Computed values

## half-Heusler HfPtGe (space group No. 216)
DFT-LDA results
hole effective mass (harmonic mean over directions): 0.323 m₀
G_VRH: 67.70 GPa
modulus of elasticity (Hill average): 179.8 GPa
C11: 238.6 GPa
C12: 142.1 GPa
C44: 84.92 GPa

## tetragonal Pb2RuNbO6 (space group No. 123), at 1.5 gigapascals
PET-OMat-S (machine-learned potential) results
volume per atom: 13 Å3/atom

## VSe2, sheet
HSE06 hybrid DFT results
electron affinity (EA): 5.2 eV

## TaZn2 (space group Fd-3m), +1% uniaxial strain along [111], other dimensions held
PET-OMat-S (machine-learned potential) results
energy relative to the unstrained structure: 1.241 meV atom⁻¹
σ (uniaxial, tension positive): 2.598 GPa